* glassy InGaZnO4, In atom (bonded to 6 O; 2.42 Å from the defect) at interstitial H (charge +1; as a hydroxyl; nearest metals Zn at 2.2 Å, Ga at 2.3 Å, In at 2.4 Å, In at 2.6 Å and Zn at 2.7 Å): r2SCAN (remark: such values missed their lab check, which had only other elements; a learned potential made the glass) quadrupole coupling C_Q of ¹¹⁵In 154 MHz, field-gradient asymmetry η 0.76